At the r²SCAN level, Fe2NiRh (I4/mmm) shows a density of electronic states at ε_F of 0.80 per eV per atom.
According to r²SCAN, Mg2ZnGa3 (Cm) has a density of electronic states at ε_F of 0.20 per eV per atom.